Simulation summary

Calculations on C4H4Cl2HgN2O in P21/c (at 1.5 GPa) with rVV10 yield a mean electron effective mass of 1.71 electron masses.

With rVV10, we obtain for monoclinic C2H6Hg in P2_1/c, No. 14 (at a pressure of 2 GPa) a mean electron effective mass of 0.77 electron masses.